## InGaZnO$_{4}$ in the amorphous state, O atom (bonded to 2 Ga and 1 Zn; 3.66 Å from the defect) at interstitial H (charge -1; as a hydroxyl; nearest metals Ga at 2.4 Å, Ga at 2.5 Å, Zn at 2.8 Å, Ga at 2.9 Å and Ga at 3.1 Å)
r2SCAN results
remark: not checked against measurements; a learned potential made the glass; metals trap two of the electrons, and in HSE06 such forms are almost never as stable as charge +1; without the cell's charged background, about 0.2 eV higher per unit of positive charge; with the core hole its sign may differ
initial-state O 1s core-level binding energy shift relative to the O average in the defect-free film: 0.13 eV
initial-state ΔBE(O 1s) vs. the same atom without the defect: 0.06 eV